Q: What does PET-MAD-S 1.6 (machine-learned potential) give for a sheet of AgGaSSe?
A: The average two-dimensional elastic modulus E_2D is 19.27 N/m.

Q: What does DFT (PBE) give for a freestanding sheet of InTe (indium monotelluride)?
A: The average two-dimensional elastic modulus E_2D is 38.34 N/m.